DFT results

crystal, symmetry, method, C_abs/V of a small sphere in water (400–700 nm) [μm²/μm³], C_abs/V of a small sphere in water (700–1350 nm) [μm²/μm³]
tetragonal ordered LaBiTe₀.₅Se₀.₅, P4mm, r²SCAN+rVV10, 18, 10